formula & symmetry & system & functional & remark & net spin magnetisation per cell [μB] & largest on-site spin moment [μB] \\
\hline
trigonal GaAlN2 & P3m1 & neutral Ga vacancy (V_Ga) (site 1 of 2), 32-atom supercell & PBE & doubtful: the moment doesn't fit the electron count, so bands are partly filled on this k-mesh & 2.794 & 0.237 \\
monoclinic Mg2GeSiN4 & Pc & C incorporated on the N sublattice (C_N) (site 2 of 4), 1/16 substitution & PBE & - & 1 & 0.384 \\
rhombohedral Li2MgMn3O8 & R-3m & neutral Mn-on-Li antisite defect (Mn_Li), 28-atom supercell & PBE & - & 22 & 3.670 \\
rhombohedral YAlO3 (yttrium monoaluminate) & R32 & Mg incorporated on the Al sublattice (Mg_Al), 1/8 substitution & PBEsol & - & 0.999 & 0.085 \\
monoclinic MnPS3 (manganese thiophosphate) & C2/m & neutral S-on-P antisite defect (S_P), 30-atom supercell & rev-vdW-DF2 & - & 1 & 4.128 \\
rhombohedral Mg2SnSiO6 & R3 & In incorporated on the Si sublattice (In_Si), 1/4 substitution & r2SCAN & - & 1 & 0.073 \\
rutile cobalt difluoride & - & Fe incorporated on the Co sublattice (Fe_Co), (001)-oriented, in-plane biaxial strain of -1.6%, 1 of 8 sites doped & r2SCAN & - & 25 & 3.409 \\
GeSi5N8 & I-4 & neutral Si vacancy (site 1 of 2), 28-atom cell & LDA & - & 4 & 0.253 \\
cubic calcium difluoride & - & neutral F vacancy (V_F), 48-atom supercell & PBEsol & - & 1 & 0.030 \\
monoclinic Mg4Se3Te & Cm & Sb incorporated on the Se sublattice (Sb_Se) (site 1 of 3), -1.5% biaxial strain in the (001) plane ({10-11} of the parent hexagonal lattice), 8.33% Sb doping & PBEsol & - & 1 & 0.251 \\
rhombohedral LiPF6 (lithium hexafluorophosphate) & R-3 & neutral F vacancy (V_F), (0001) biaxial strain ε = +3% (indexed on the ordered crystal's axes), 32 atoms per cell & PBEsol & - & 1 & 0.296 \\
Co3Sn2S2 & R-3m & Sb substituting for Sn (8-fold site), 25% Sb & PBEsol & - & 2.966 & 0.565 \\